Calculations on HfPdAuAl (space group F-43m) with HISS yield a K0 of 165 GPa.
Calculations on InZr2Hf (space group P4/mmm, no. 123) with DFT (LDA) (remark: doubtful) yield an average electron speed at the Fermi level of 3.355 10⁵ m/s.
Calculations on Al6IrLa (space group P4/mmm, no. 123) with DFT (LDA) yield an atomic volume of 18.7 Å3/atom.
Calculations on SnHfS3Se (space group Cm, no. 8) with r²SCAN+D3(BJ) yield a min. Se–1NN distance of 2.667 Å and a largest Se–ligand distance in the first coordination shell of 2.686 Å.
Calculations on V2CaO6 (space group C2/m, no. 12) with DFT-PBEsol yield a minimum optical phonon frequency ω_min at the Γ point (imaginary modes negative) of 142.8 1/cm, a one-third of the trace of the high-frequency dielectric tensor of 5.298 and a long-wavelength index of refraction (isotropic average) of 2.302.
With DFT-r2SCAN, we obtain for Ga2In2AsSb3 (space group R-3m, no. 166) (-0.75% uniaxial deformation along [0001]) (remark: doubtful) a D(E) averaged from about 0.2 eV below to about 0.2 eV above EF of 0.556 states/eV per atom.
With DFT-HSE06, we obtain for a 2D slab of ordered GeSe0.75Te0.25 a conduction-band effective mass of 0.16 m_0.
Calculations on Co2Pd2Ni3 (space group C2/m) with EAM (force field) yield an atomic volume of 12.3 Å3/atom.
Calculations on C2N2O6S2 (space group C2/c, no. 15) (under 6 GPa) with HSE06+D3(BJ) yield a conduction-band effective mass of 2.79 m_0.
Calculations on ordered Sc0.5Al0.5N (space group Cm, no. 8) with MACE-MPA-0 (machine-learned potential) yield an atomic volume of 10.2 Å3/atom.
Calculations on Al3Cu3Ni3NbTi2 (space group Imm2, no. 44) (under 15 GPa) with DFT-r2SCAN yield a largest Ti–ligand distance in the first coordination shell of 2.501 Å and a ΔV/V0 of -7.187 %.
With DFT-PBEsol, we obtain for Mn2B (space group Fddd) (+2.4% shear strain between [001] and [100]) a D(E) averaged from about 0.4 eV below to about 0.4 eV above EF of 0.972 states/eV per atom, a strain energy per atom of 2.670 meV per atom and a shear stress σs of 4.191 GPa.
With DFT-r2SCAN, we obtain for IrCoLa (space group Imma, no. 74) (under 10 GPa) a lattice parameter a of 5.116 Å, a lattice parameter b of 5.377 Å, a cell parameter along the c axis of 7.178 Å, a volumetric mass density of 13.12 g/cm^3, an average distance from each atom to its closest neighbor of 2.695 Å and a min. Ir–1NN distance of 2.581 Å.
With vdW-DF-C09, we obtain for Sn3Hg3Se2Te4 (space group C2/m) (C2/m order with 50% unlike pairs) a D(E) averaged from about 0.4 eV below to about 0.4 eV above EF of 0.331 states/eV per atom.
When unstrained SrCu2GeS4 (trigonal) is measured, the band gap is 2.8 eV. Calculations on SrCu2GeS4 (space group I-42m) (on the lattice of CaCu2GeS4) with DFT-HSE06 yield a calculated bandgap of 2.63 eV.
When ZnSiO3 (orthorhombic, Pbca) is measured, the formation enthalpy is -1232 kJ/mol. Calculations on ZnSiO3 (space group Amm2, no. 38) with WC yield a ΔHf of -2.17 eV atom⁻¹.
With PET-OMat-S (machine-learned potential), we obtain for NaCl-type CuH an elastic constant C11 of 103.7 GPa, an elastic constant C12 of 141.8 GPa and an elastic constant C44 of -23.34 GPa.
With v2-sregTM, we obtain for Al3Co3Nb2 (space group P4mm, no. 99) a D(E) averaged from about 0.2 eV below to about 0.2 eV above EF of 0.708 states/eV per atom.
With DFT-HSE06, we obtain for CaSrS2O8 (space group R-3, no. 148) (+0.8% uniaxial deformation along [0001]) a lattice parameter a of 4.965 Å, a cell parameter along the c axis of 22.17 Å, a volumetric mass density of 3.366 g/cm^3, an average distance from each atom to its closest neighbor of 1.656 Å, a min. O–1NN distance of 1.467 Å and a largest O–ligand distance in the first coordination shell of 1.467 Å.
Calculations on LiCs2NF6 (space group Fm-3m, no. 225) with DFT-HSE06 yield a calculated minimum direct band gap of 4.294 eV.
Calculations on HfV2TiN2 (space group Pm) with DFT-r2SCAN (remark: doubtful: the cell's symmetry or starting geometry may have kept it from a lower structure) yield a volumetric mass density of 8.121 g/cm^3, an average distance from each atom to its closest neighbor of 2.022 Å, a lattice parameter a of 4.865 Å, a lattice parameter b of 3.031 Å, a cell parameter along the c axis of 4.943 Å and an angle β between the conventional lattice vectors a and c of 92.21 deg.
With DFT-HSE06, we obtain for KYbBr3 (space group Pm-3m) (+0.75% biaxial strain in the (111) plane) a lattice parameter a of 5.654 Å, a volumetric mass density of 4.152 g/cm^3, an average distance from each atom to its closest neighbor of 3.057 Å, a min. Yb–1NN distance of 2.827 Å, a largest Yb–ligand distance in the first coordination shell of 2.827 Å and an εzz (z normal to the (111) plane) of -0.824 %.
Calculations on TiMoS2Te2 (space group P-6m2) with r²SCAN+rVV10 yield an atomic volume of 22.1 Å3/atom.
Calculations on MgB2GeO6 (space group R-3, no. 148) with TM yield an atomic volume of 8.7 Å3/atom.
With DFT-PBEsol, we obtain for Sr4CaTe5 (space group R-3m) (on the lattice of Ba4CaTe5) a conduction-band effective mass of 0.38 m_0.
With DFT-HSE06, we obtain for Ga3Mg (space group Pm-3m, no. 221) a calculated bandgap of 0.00 eV.
With DFT-r2SCAN, we obtain for PdMn3Ti4 (space group P4/mmm, no. 123) (-0.8% uniaxial deformation along [110]) (remark: doubtful) an atomic volume of 14.0 Å3/atom.
With MVS, we obtain for RhCoTiSi (space group Cmmm, no. 65) (under 10 GPa) a D(E) averaged from about 0.4 eV below to about 0.4 eV above EF of 0.616 states/eV per atom.
With DFT-PBEsol, we obtain for VNi3Pt3Si2 (space group I-4m2, no. 119) (under 6 GPa) an atomic volume of 13.8 Å3/atom.
Calculations on MnAu8Cu2 (space group C2/m) with HSEsol yield a D(E) averaged from about 0.4 eV below to about 0.4 eV above EF of 0.240 states/eV per atom, a spin polarization near the Fermi level of -2.30 % and a largest atomic spin magnetic moment of 4.482 Bohr magnetons.
Calculations on TaK3Se3Te (space group Cmc21, no. 36) with DFT (LDA) yield a calculated minimum direct band gap of 1.706 eV.
With GLLB-SC, we obtain for a sheet of WMoO6 (+0.8% biaxial strain in its plane) a hole eff. mass (directional harmonic avg.) of 1.377 m_0.